At the PBEsol level, a neutral Na vacancy in RbNaMg2P2 in P4mm (24-atom cell, from the pure elements) shows a formation energy E_f of 1.6 eV.

According to PBEsol, a neutral lithium interstitial in Ba₂SnTe₃ in P-3m1, trigonal (24 atoms per supercell, pure elements as reference) has a formation energy E_f of -0.2 eV.

According to HSE06, a neutral vacant oxygen site (next to 2 Nb and 1 V) in VNbO₄ in Pmma, orthorhombic (24 atoms per supercell, pure elements as reference) (remark: doubtful: it includes the strain energy of another functional's geometry) has a formation energy E_f of 5.5 eV.

At the r2SCAN+SOC level, a neutral Sn-on-In antisite (site 3 of 3) in Au4In3Sn3Sb2 in Cm (36-atom cell, from the pure elements) (remark: doubtful: it includes the strain energy of another functional's geometry) shows a formation energy E_f of 0.4 eV.

According to optB86b-vdW, a neutral Ca vacancy in CaSc2SiN4 in Cmcm (48-atom cell, from the pure elements) (remark: doubtful: it includes the strain energy of another functional's geometry) has a formation energy E_f of 5.9 eV.

At the PET-MAD-S 1.6 (machine-learned potential) level, a neutral Pd vacancy (site 1 of 2) in Pd3Au in I4/mmm (32-atom cell, Au-rich) shows a formation energy E_f of 1.1 eV.

According to r2SCAN+SOC, a neutral native yttrium interstitial in La₅YAs₆ in C2/m, monoclinic (36 atoms per supercell, pure elements as reference) (remark: doubtful: it includes the strain energy of another functional's geometry) has a formation energy E_f of 2.4 eV.

According to r²SCAN, a neutral native sulfur interstitial in NiNb₂S₆ in C2/m, monoclinic (27 atoms per supercell, pure elements as reference) (remark: doubtful: it includes the strain energy of another functional's geometry) has a formation energy E_f of 1.3 eV.

According to HSE06, a neutral chromium-on-boron antisite defect in Cr₃B₂ in P4/mbm, tetragonal (B-rich case, periodic cell with 30 atoms) (remark: doubtful: it includes the strain energy of another functional's geometry) has a formation energy E_f of 4.6 eV.

At the r²SCAN level, a neutral C vacancy (next to 1 Ta and 5 Ti) in Ti5Ta3C4 in Cm (24-atom cell, from the pure elements) shows a formation energy E_f of 3.0 eV.

According to PBEsol, a neutral boron interstitial in MoIr₆Rh in P-6m2, hexagonal (24 atoms per supercell, pure elements as reference) has a formation energy E_f of 1.5 eV.

At the vdW-DF-C09 level, a neutral molybdenum-on-aluminum antisite defect (14-fold site) in V₂Mo₂Al₃ in R-3m, rhombohedral (28 atoms per supercell, pure elements as reference) (remark: doubtful: it includes the strain energy of another functional's geometry) shows a formation energy E_f of 0.4 eV.

According to PET-OMAD-S (machine-learned potential), a neutral Sr interstitial in SrAg3Se3 in R-3 (28-atom cell, from the pure elements) has a formation energy E_f of -5.0 eV.

According to HSE06+D3(BJ), a neutral native tantalum interstitial in HfTa₂SnSe₈ in P2/m, monoclinic (36 atoms per supercell, pure elements as reference) (remark: doubtful: it includes the strain energy of another functional's geometry) has a formation energy E_f of -0.4 eV.

At the r2SCAN+SOC level, a neutral Te-on-Sb antisite in Y8SnSb3Te4 in R-3m (32-atom cell, from the pure elements) (remark: doubtful: it includes the strain energy of another functional's geometry) shows a formation energy E_f of -0.1 eV.

According to HSE06, a neutral Sr vacancy in SrCa3Ag4 in Pmm2 (32-atom cell, from the pure elements) (remark: doubtful: it includes the strain energy of another functional's geometry) has a formation energy E_f of 1.8 eV.